amorphous SiO2 with 4.1 OH per nm², band of the antisymmetric Hf-O stretch of O bonded to C and Hf (mixed with the O-C stretch of CH3 bonded to O; one mode per cell) at the reacting site before the step O-H* + O-Hf(OMe)3* → (O)2Hf(OMe)2* + MeOH (earlier: Hf(OMe)4 monomer binds at O-H and loses OMe as MeOH), 1.5 nm² cell
functional: DFT (PBEsol)
remark: such values missed their lab check in r2SCAN+rVV10; one small patch, and a learned potential made the glass; less sure, as it couples to atoms that were held
band position (harmonic approximation): 494 cm-1